Computed values

optB88-vdW run on Pb2CdSeTe2 (#164), substitutional bismuth impurity at the tellurium site (Bi_Te), 1 out of 8 (remark: doubtful: it includes the strain energy of another functional's geometry) finished: substitution energy = 1.58 eV
r2SCAN-L run on Ta3B2 (#127), substitutional cadmium impurity at the tantalum site (Cd_Ta) (6-fold site), 1 out of 24 (remark: doubtful: it includes the strain energy of another functional's geometry) finished: substitution energy = 4.70 eV
r2SCAN+SOC run on Co2AuTe4 (#141), substitutional selenium impurity at the tellurium site (Se_Te), 1 out of 16 (remark: doubtful: it includes the strain energy of another functional's geometry) finished: substitution energy = -0.07 eV
r2SCAN+rVV10 run on V2MoSi (#131), substitutional hafnium impurity at the vanadium site (Hf_V), 1 out of 16 finished: substitution energy = 1.03 eV
PBEsol run on Ag2Cu (#164), substitutional cadmium impurity at the silver site (Cd_Ag) (site 1 of 3), 1 out of 24 finished: substitution energy = -0.24 eV
r²SCAN run on BaAuGe (#194), substitutional indium impurity at the gold site (In_Au), 1 out of 8 (remark: doubtful) finished: substitution energy = -0.05 eV
r2SCAN+D4 run on In2GaAlP4 (#38), substitutional sulfur impurity at the phosphorus site (S_P) (next to 2 Ga and 2 In), 1 out of 24 (remark: doubtful) finished: substitution energy = 0.33 eV
mBEEF run on HfZrCN (#119), substitutional phosphorus impurity at the carbon site (P_C), 1 out of 8 (remark: doubtful: it includes the strain energy of another functional's geometry) finished: substitution energy = 1.48 eV
r²SCAN run on HfPtSi (Pnma), Zn substituting for Pt, 1 in 8 finished: substitution energy = 2.30 eV
SevenNet-0 (machine-learned potential) run on TiAl2 (#141), substitutional mercury impurity at the aluminum site (Hg_Al) (next to 6 Al and 6 Ti), 1 out of 16 finished: substitution energy = 0.75 eV
PBEsol run on ScPt2Ga7 (#69), substitutional silicon impurity at the gallium site (Si_Ga) (12-fold site), 1 out of 21 finished: substitution energy = 0.46 eV
HSE06 run on LaAg8Cu4 (#12), substitutional palladium impurity at the silver site (Pd_Ag) (14-fold site), 1 out of 16 finished: substitution energy = -0.78 eV
PBEsol run on Cd5HgSe6 (#157), substitutional gold impurity at the cadmium site (Au_Cd) (site 2 of 2), 1 out of 15 finished: substitution energy = 1.98 eV
r²SCAN run on Ru2Al3 (#139), substitutional cadmium impurity at the ruthenium site (Cd_Ru), 1 out of 10 finished: substitution energy = 2.52 eV
r²SCAN run on InAl5P3Sb3 (P3m1), Pb substituting for In, 1 in 4 (remark: doubtful) finished: substitution energy = 1.05 eV
MACE-MPA-0 (machine-learned potential) run on Ni5Sn7 (I4mm), In substituting for Sn (site 3 of 3), 1 in 21 finished: substitution energy = -0.11 eV